DFT results

Formula	Symmetry	Case	Method	Remark	Result
rubidium nickel bromide (Rb2NiBr5)	I4mm, No. 107	(100) surface plane, 14.9 Å thick	HISS	doubtful: it includes the strain energy of another functional's geometry	surface energy γ 0.10 J/m^2
ZrIr2Zn	Fm-3m	(110) surface, 4.4 Å film	HSE12+SOC	-	mean density of states in a window of roughly ±0.2 eV centred on EF 0.408 states/eV per atom
potassium lithium nickel fluoride (K2LiNiF6)	Fm-3m, No. 225	-	HISS	-	maximum spin magnetic moment on a single atom 0.862 Bohr magnetons
Fe4NiAl3 intermetallic	Cmmm, No. 65	-	PET-OMat-S (machine-learned potential)	-	Debye temperature derived from elastic moduli 418.7 K
Pd4Ag3Ga intermetallic	I4/mmm, No. 139	(100) surface plane, 4.2 Å thick	HSE06 hybrid DFT	-	theoretical band-gap energy 0.00 eV
strontium rhodium fluoride (SrRhF6)	R-3m, No. 166	(11-20) surface plane, 3.6 Å thick	DFT (PBEsol)	-	mean density of states in a window of roughly ±0.2 eV centred on EF 0.911 states/eV per atom; spin polarization near the Fermi level -97.24 %; maximum spin magnetic moment on a single atom 0.592 Bohr magnetons
W3SeS4Te	Cm	-	GFN1-xTB (tight binding)	doubtful: it relaxed to a cell whose proportions differ from the given one's by over 8%	harmonic mean of the directional hole effective masses 0.904 m_0; W3Se5Te–W3S5Te mixing energy (Cm endmembers as reference) -14.69 meV atom⁻¹
zirconium titanium niobium nitride (Zr3Ti3NbN7)	Cm, No. 8	hydrogen replacing nitrogen (H_N) (site 1 of 7), 1 of 21 replaced	HSE06 hybrid DFT	-	mean density of states in a window of roughly ±0.4 eV centred on EF 0.300 states/eV per atom